Within r2SCAN molecular dynamics, the recoil ejection of N from the surface of (0001)-oriented ruthenium with 1.3 × 10¹⁴ nitrogen atoms/cm² added to its bare surface (T = 0 K, cell area A = 0.76 nm², E_recoil = 6.583 eV, outward and ⊥ surface, outermost N bound to 3 substrate Ru atoms, single trajectory) is found to have a force pulling the N atom back toward the surface at 5.9 fs of 5.37 eV/Å, a force pulling the N atom back toward the surface at 13.69 fs of 4.03 eV/Å, a force pulling the N atom back toward the surface at 26.27 fs of 1.23 eV/Å, a force pulling the N atom back toward the surface at 42.99 fs of 0.45 eV/Å and a force pulling the N atom back toward the surface at 65.45 fs of 0.19 eV/Å. Within r2SCAN molecular dynamics, the recoil ejection of N from the surface of TiN(111), with a full layer of F in the places of the next N (N atom 2.45 Å below the topmost atom, with 6 N-Ti bonds to the surface, 17.59 eV recoil along the outward surface normal, 0.93 nm² cell, 0 K, single trajectory) is found to have a force pulling the N atom back toward the surface at 3.53 fs of 6.49 eV/Å, a force pulling the N atom back toward the surface at 7.41 fs of 5.18 eV/Å, a force pulling the N atom back toward the surface at 11.01 fs of 4.39 eV/Å, a force pulling the N atom back toward the surface at 15.86 fs of 5.78 eV/Å, a force pulling the N atom back toward the surface at 21.78 fs of 3.96 eV/Å and a force pulling the N atom back toward the surface at 27.89 fs of 2.78 eV/Å.